Calculations on BeZrSi in #109 with r2SCAN yield a mean linear thermal expansion at 300 K in the full quasi-harmonic approximation by r2SCAN of 7.4 10⁻⁶/K and a share of the other modes' expansion at 300 K that stiffening modes cancel, by r2SCAN of 0.0 %.
Calculations on SnAg7 in #225 with r2SCAN yield a mean linear thermal expansion at 300 K in the full quasi-harmonic approximation by r2SCAN of 27.3 10⁻⁶/K, a share of the positive part of the expansion at 300 K that modes with a negative Grüneisen parameter cancel, by r2SCAN of 0.0 % and a product of Young's modulus and the square of r2SCAN's mean linear expansion at 300 K of 36.8 J/(m³ K²).
Calculations on Zn9Mo in #164 with r2SCAN yield a mean linear thermal expansion at 300 K in the full quasi-harmonic approximation by r2SCAN of 20.2 10⁻⁶/K and a share of the other modes' expansion at 300 K that stiffening modes cancel, by r2SCAN of 0.0 %.
With r²SCAN, fully quasi-harmonic, we obtain for ZrMoP in P-62m a mean linear thermal expansion at 300 K in the full quasi-harmonic approximation by r2SCAN of 7.0 10⁻⁶/K.
With r2SCAN, we obtain for Pd4LaCa3 in #229 a mean linear thermal expansion at 300 K in the full quasi-harmonic approximation by r2SCAN of 20.7 10⁻⁶/K and a share of the positive part of the expansion at 300 K that modes with a negative Grüneisen parameter cancel, by r2SCAN of 0.0 %.
Calculations on Eu2SiO4 in P21/c with r2SCAN yield a mean linear thermal expansion at 300 K in the full quasi-harmonic approximation by r2SCAN of 10.8 10⁻⁶/K and a share of the positive part of the expansion at 300 K that modes with a negative Grüneisen parameter cancel, by r2SCAN of 0.0 %.
Calculations on TaLaO4 in #15 with r2SCAN yield a mean linear thermal expansion at 300 K in the full quasi-harmonic approximation by r2SCAN of 10.5 10⁻⁶/K and a share of the positive part of the expansion at 300 K that modes with a negative Grüneisen parameter cancel, by r2SCAN of 0.0 %. Experiment gives TaLaO4 (layered perovskite) a linear thermal expansion coefficient of 5.33 10⁻⁶/K (dilatometry).
Calculations on NbBeB in I41md with r2SCAN yield a mean linear thermal expansion at 300 K in the full quasi-harmonic approximation by r2SCAN of 5.5 10⁻⁶/K and a share of the other modes' expansion at 300 K that stiffening modes cancel, by r2SCAN of 0.0 %.